First-principles data

a-InGaZnO4 at a low density of 4.75 g/cm³, O atom (neighbours In at 2.00 Å (which has 4 O), In at 2.02 Å (4 O); 1.95 Å from the defect) with the most spin in its sphere at an O vacancy holding one H (charge 0; as H on metal; the missing O was bonded to 3 In; nearest metals In at 2.2 Å, In at 2.3 Å, In at 2.4 Å, Zn at 3.2 Å and In at 3.7 Å)
functional: LAK on r2SCAN geometries
remark: not checked against measurements; a learned potential made the glass; it may ionize in a larger cell; this form is never the stable one in HSE06
isotropic ¹⁷O hyperfine constant a_iso: -48.0 MHz
principal ¹⁷O hyperfine coupling constant of smallest magnitude: -15.0 MHz
¹⁷O HFC tensor principal value of intermediate magnitude: -16.0 MHz
oxygen-17 principal hyperfine parameter A of largest magnitude: -112 MHz